Computed values

r²SCAN + T-matrix and Boltzmann transport run on BN [F-43m], interstitial Fe, charge +1, 1 unpaired electron, no free-carrier scattering, 1e20 defects/cm³ (remark: this method missed its lab check on dopants that give free carriers; the defect's scattering is probably a little low; leaves out scattering by the defect's spin or reorientation; rough, as an atom is too loosely held to be harmonic) finished: lattice thermal conductivity at 300 K (with only the defect's force-constant change, as if it had no mass) = 145 W/(m K)
r²SCAN + T-matrix and Boltzmann transport run on wurtzite aluminum nitride [#186], Ag-on-Al substitution (Ag_Al), orientation-averaged, defect charge +1, spin moment 3 μB, concentration 1·10²⁰ cm⁻³, neglecting scattering by free electrons and holes (remark: this method missed its lab check on dopants that give free carriers; the defect's scattering is probably a little low; leaves out scattering by the defect's spin or reorientation) finished: lattice thermal conductivity at 300 K (with only the defect's force-constant change) = 173 W/(m K)
PBEsol (partly with r²SCAN force constants) + T-matrix and Boltzmann transport run on cubic gallium antimonide, Sn-on-Sb substitution (Sn_Sb), -1 charge state, 1 × 10²⁰ defects per cm³, excluding phonon scattering by free carriers (remark: the same calculation in r2SCAN missed its lab check on dopants that give free carriers; the defect's scattering is probably a little low; the host's gap nearly or wholly closes in this functional) finished: lattice thermal conductivity at 300 K (free paths limited by boundaries to 20 nm) = 3.82 W/(m K), lattice thermal conductivity at 300 K (free paths limited by boundaries to 100 nm) = 8.30 W/(m K), lattice thermal conductivity at 300 K (free paths limited by boundaries to 1000 nm) = 16.8 W/(m K)
PBEsol (partly with r²SCAN force constants) + T-matrix and Boltzmann transport run on diamond (carbon), Ir substitutional (Ir_C), charge state -1, free-carrier scattering neglected (remark: the same calculation in r2SCAN missed its lab check on dopants that give free carriers; rough, as it's largely extrapolated to long waves; from a small supercell, whose images affect the defect strongly; the force constants are rough) finished: lattice thermal conductivity at 300 K (1e21 defects/cm³) = 69.9 W/(m K)
r²SCAN + T-matrix and Boltzmann transport run on zinc-blende ZnSe [#216], H at an interstitial site (H_i), +1 charge state, 1 × 10²⁰ defects per cm³, excluding phonon scattering by free carriers (remark: this method missed its lab check on dopants that give free carriers; the defect's scattering is probably a little low; rough, as an atom is too loosely held to be harmonic) finished: lattice thermal conductivity at 300 K (with only the defect's force-constant change, as if it had no mass) = 10.9 W/(m K)
r²SCAN + T-matrix and Boltzmann transport run on indium gallium zinc oxide [#160], Pb-on-Ga substitution (Pb_Ga), orientationally averaged, ordered configuration, 1×10²⁰ cm⁻³ defects in the +1 charge state, without scattering by free carriers (remark: this method missed its lab check on dopants that give free carriers; the defect's scattering is probably a little low; the real, disordered material conducts heat much less well) finished: lattice thermal conductivity at 300 K (with only the defect's force-constant change) = 21.9 W/(m K)
r²SCAN + T-matrix and Boltzmann transport run on monoclinic hafnium oxide, Cu at an interstitial site (Cu_i), 1E20 defects/cm3, charge +1 each, free-carrier scattering off, lattice constants a < b < c (remark: this method missed its lab check on dopants that give free carriers; the defect's scattering is probably a little low; the host's anharmonic force constants fit less well than usual) finished: lattice thermal conductivity at 300 K (along a) = 11.5 W/(m K), lattice thermal conductivity at 300 K (along b) = 12.7 W/(m K), lattice thermal conductivity at 300 K (perpendicular to a and b) = 9.80 W/(m K)
r²SCAN + T-matrix and Boltzmann transport run on rutile SnO2 [P42/mnm], P on O's site, charge +3, P relaxed off the site, like an interstitial beside a vacancy, no free-carrier scattering, 1e20 defects/cm³, averaged over directions (remark: this method missed its lab check on dopants that give free carriers) finished: lattice thermal conductivity at 300 K (with only the defect's mass change) = 46.1 W/(m K)
HSE06 (partly with r²SCAN force constants) + T-matrix and Boltzmann transport run on β-silicon nitride [#176], Fe at an interstitial site (Fe_i), charge state 0, 2 unpaired spins, defect concentration 1e20 cm⁻³, isotropic average (remark: the same calculation in r2SCAN missed its lab check; leaves out scattering by the defect's spin or reorientation; may not be converged in the phonon mesh; this method makes the pure crystal's conductivity far too high) finished: lattice thermal conductivity at 300 K (free paths limited by boundaries to 20 nm) = 21.2 W/(m K), lattice thermal conductivity at 300 K (free paths limited by boundaries to 100 nm) = 48.3 W/(m K), lattice thermal conductivity at 300 K (free paths limited by boundaries to 1000 nm) = 88.5 W/(m K)
PBEsol (partly with r²SCAN force constants) + T-matrix and Boltzmann transport run on ZnTe [F-43m], Sb on Zn's site, charge +1, no free-carrier scattering, 1e20 defects/cm³ (remark: the same calculation in r2SCAN missed its lab check on dopants that give free carriers; the defect's scattering is probably a little low; from a small supercell, whose images affect the defect strongly) finished: lattice thermal conductivity at 300 K (free paths limited by boundaries to 20 nm) = 2.21 W/(m K), lattice thermal conductivity at 300 K (free paths limited by boundaries to 100 nm) = 3.83 W/(m K), lattice thermal conductivity at 300 K (free paths limited by boundaries to 1000 nm) = 5.72 W/(m K)
r²SCAN + T-matrix and Boltzmann transport run on alpha-alumina, Ni at an interstitial site (Ni_i), neutral defects, 1 × 10²⁰ cm⁻³, directionally averaged (remark: this method missed its lab check) finished: lattice thermal conductivity at 300 K (free paths limited by boundaries to 20 nm) = 10.5 W/(m K), lattice thermal conductivity at 300 K (free paths limited by boundaries to 100 nm) = 15.6 W/(m K), lattice thermal conductivity at 300 K (free paths limited by boundaries to 1000 nm) = 21.2 W/(m K)
r²SCAN + T-matrix and Boltzmann transport run on zinc-blende aluminum phosphide [#216], Ni at an interstitial site (Ni_i), neutral, defect concentration 1 × 10²⁰ cm⁻³ (remark: this method missed its lab check; rough, as an atom is too loosely held to be harmonic) finished: lattice thermal conductivity at 300 K (with only the defect's force-constant change, as if it had no mass) = 71.1 W/(m K)
PBEsol (partly with r²SCAN force constants) + T-matrix and Boltzmann transport run on beta-gallium oxide [#12], K-on-Ga substitution (K_Ga), octahedral Ga site, -2 charge state, phonon-carrier scattering neglected, defect concentration 1×10²⁰ cm⁻³, lattice parameters b < c < a (remark: the same calculation in r2SCAN missed its lab check on dopants that give free carriers; the defect's scattering is probably a little low) finished: lattice thermal conductivity at 300 K (along a) = 10.0 W/(m K), lattice thermal conductivity at 300 K (along b) = 16.2 W/(m K), lattice thermal conductivity at 300 K (perpendicular to a and b) = 13.2 W/(m K)
HSE06 (partly with r²SCAN force constants) + T-matrix and Boltzmann transport run on diamond cubic Si [Fd-3m], K on Si's site, neutral, 1 unpaired electron, K relaxed off the site (remark: the same calculation in r2SCAN missed its lab check; leaves out scattering by the defect's spin or reorientation; rough, as it's largely extrapolated to long waves; from a small supercell, whose images affect the defect strongly; rough, as an atom is too loosely held to be harmonic) finished: lattice thermal conductivity at 300 K (1e21 defects/cm³) = 18.2 W/(m K)
HSE06 (partly with r²SCAN force constants) + T-matrix and Boltzmann transport run on wurtzite zinc oxide [#186], Fe at an interstitial site (Fe_i), 1 × 10^20 defects per cm^3, each with charge +3 and 5 unpaired electrons, no phonon scattering by free carriers (remark: the same calculation in r2SCAN missed its lab check on dopants that give free carriers; the defect's scattering is probably a little low; leaves out scattering by the defect's spin or reorientation) finished: lattice thermal conductivity at 300 K (perpendicular to c) = 22.7 W/(m K), lattice thermal conductivity at 300 K (along c) = 21.1 W/(m K)
HSE06 (partly with r²SCAN force constants) + T-matrix and Boltzmann transport run on 4H-SiC [P63mc], interstitial As, 4H polytype, neutral, 1 unpaired electron, 1e20 defects/cm³, averaged over directions (remark: the same calculation in r2SCAN missed its lab check; leaves out scattering by the defect's spin or reorientation; from a small supercell, whose images affect the defect strongly) finished: lattice thermal conductivity at 300 K (with only the defect's force-constant change, as if it had no mass) = 199 W/(m K)
PBEsol (partly with r²SCAN force constants) + T-matrix and Boltzmann transport run on periclase (magnesium oxide), Fe at an interstitial site (Fe_i), 1 × 10^20 defects per cm^3, each with charge +3 and 5 unpaired electrons, no phonon scattering by free carriers (remark: the same calculation in r2SCAN missed its lab check on dopants that give free carriers; the defect's scattering is probably a little low; leaves out scattering by the defect's spin or reorientation) finished: lattice thermal conductivity at 300 K (with only the defect's force-constant change, as if it had no mass) = 30.3 W/(m K)
PBEsol (partly with r²SCAN force constants) + T-matrix and Boltzmann transport run on monoclinic zirconia, As-on-O substitution (As_O), O site with CN = 3, charge q = +5, As off-site after optimization, akin to a close interstitial–vacancy pair, carrier scattering excluded, defect conc. 1E20/cm³, unit cell with a < b < c (remark: the same calculation in r2SCAN missed its lab check on dopants that give free carriers; the defect's scattering is probably a little low; the host's anharmonic force constants fit less well than usual) finished: lattice thermal conductivity at 300 K (along a) = 6.89 W/(m K), lattice thermal conductivity at 300 K (along b) = 7.74 W/(m K), lattice thermal conductivity at 300 K (perpendicular to a and b) = 6.17 W/(m K)
HSE06 (partly with r²SCAN force constants) + T-matrix and Boltzmann transport run on zinc-blende gallium phosphide, B at an interstitial site (B_i), charge state +1, free-carrier scattering neglected (remark: the same calculation in r2SCAN missed its lab check on dopants that give free carriers; the defect's scattering is probably a little low; from a small supercell, whose images affect the defect strongly) finished: lattice thermal conductivity at 300 K (1e17 defects/cm³) = 112 W/(m K), lattice thermal conductivity at 300 K (1e18 defects/cm³) = 101 W/(m K), lattice thermal conductivity at 300 K (1e19 defects/cm³) = 65.2 W/(m K), lattice thermal conductivity at 300 K (1e20 defects/cm³) = 30.4 W/(m K), lattice thermal conductivity at 300 K (1e21 defects/cm³) = 12.0 W/(m K)